First-principles data

HSE gives wurtzite GaN with Ca on 8.33% of the cation sites and Zr on 8.33% of the cation sites (stress-free, one quasi-random Ga40Ca4Zr4N48 cell) (remark: not checked against measurements) a thickness coupling coefficient kt² of 3.6 %.

a collision-limit estimate on ωB97M(2)//PBE0-D3(BJ) gives the gas-phase reaction AlMe3(NH2Me) → AlMe3 + MeNH2 (remark: not checked against measurements) a log10 of the upper-bound first-order rate constant (s⁻¹) in the high-pressure limit at 200 °C of 6.2, a log10 of the upper-bound first-order rate constant (s⁻¹) in the high-pressure limit at 300 °C of 8.2 and a log10 of the upper-bound first-order rate constant (s⁻¹) in the high-pressure limit at 400 °C of 9.6.

HSE06-D3//r²SCAN+rVV10 gives HfI4 adsorbed on hydroxylated monoclinic HfO2(-111), with 2.3 terminal OH and 2.3 bridging OH per nm² (coverage 0.76 per nm², intact) (remark: not checked against measurements; at best metastable, as a reacted form is lower in r2SCAN+rVV10; a bond of the surface opens) an adsorption energy E<sub>ads</sub> (negative = exothermic) of -3.54 eV.

HSE predicts that interstitial H near the interface of HfO2/SiO2 on Si0.75Ge0.25(001) strained to Si (6.6 Å into the Si0.75Ge0.25 from interface 4, the lower (001) face of Si0.75Ge0.25 against SiO2, bonded to 2 Si at charge +1, bonded to 1 Si at charge -1) (remark: one site in one model; this method missed its lab check) has a Fermi-contact term A<sub>iso</sub> for Si-29, atom of highest spin density, q = 0 of -137.9 MHz.

harmonic transition-state theory on optB88-vdW//rev-vdW-DF2 gives the reaction Ti(N(CH3)2)2Cl2* + H* → Ti(N(CH3)2)Cl2* + HN(CH3)2* on Al-terminated Al3Ti(110) (remark: the same calculation in rev-vdW-DF2 missed its lab check on barriers) a log10 k<sub>fwd</sub> (s⁻¹ per site, unit coverages) at 200 °C of 1.3, a log10 k<sub>fwd</sub> (s⁻¹ per site, unit coverages) at 300 °C of 3.6, a log10 k<sub>fwd</sub> (s⁻¹ per site, unit coverages) at 400 °C of 5.3 and a log10 of the reverse reaction rate per site in s⁻¹ at unit coverages and 300 °C of 2.9.

LAK on r²SCAN geometries predicts that an O vacancy (charge +1) in amorphous In-Ga-Zn-O (In:Ga:Zn = 1:2:1) (remark: not checked against measurements; a learned potential made the glass; such forms are almost never the stable ones; some sites may ionize in a larger cell; some sites aren't minima in HSE06) has a standard deviation σ of the entire electron paramagnetic resonance spectrum due to indium, gallium and hydrogen hyperfine splittings, mean of 33 sites of 192.7 mT, a square root of the second central moment of the full In, Ga and H EPR hyperfine pattern, minimum over 33 sites of 18.8 mT, a greatest overall electron spin resonance rms line width due to In, Ga and H hyperfine structure among 33 sites of 740.3 mT and a 1σ spread over 33 sites in the rms width of the full EPR spectrum due to In, Ga and H hyperfine splittings of 188.3 mT.

PBEsol + Boltzmann transport predicts that B33 ZrAl (remark: the same calculation in r2SCAN missed its lab check) has an electron mean free path λ along a at 295 K, from the ρλ product and the phonon-limited resistivity of 3.57 nm, an electron mean free path λ along b at 295 K, from the ρλ product and the phonon-limited resistivity of 3.90 nm, a c-axis electron mean free path at 295 K, ρλ/ρ<sub>ph</sub> of 4.46 nm, an a-axis electron mean free path at 295 K (current-weighted average) of 4.27 nm, a b-axis electron mean free path at 295 K (current-weighted average) of 4.03 nm and an electron mean free path along [001], weighted by contribution to the current, at 295 K of 4.82 nm.

PBEsol ΔSCF on r²SCAN+rVV10 geometries predicts that an O atom (in OH; bonded to H, and to Si of the surface) of reacted OH (bonded to the surface, from which CH3 came loose) on amorphous SiO<sub>2</sub> surface at a coverage of 4.1 Si-CH<sub>3</sub> groups per nm² (surface coverage 0.69 nm⁻²) (remark: not checked against measurements; one small patch, and a learned potential made the glass; other products may be lower) has an O 1s BE shift from O with 2 bonded H neighbors in H<sub>2</sub>O vapor of -2.21 eV.